Simulation summary

wurtzite AlN in P63mc, Ca on Al's site next to Ga on Al's site, charge +1, spin 1, about C1 symmetry, nucleus: Al with 4 N at 1.85 to 1.91 Å, 3.93 Å from the atom with the most spin; PBEsol on HSE06 geometries; quadrupole coupling eQVzz/h of ²⁷Al: 4.85 MHz; net spin on the atom (in its Voronoi cell): -0.001 electrons